Calculated properties

## ordered Ta₀.₂Nb₀.₈N (Amm2), lattice fixed to that of TaW₄N₅
DFT-PBEsol results
calculated bandgap energy: 0.00 eV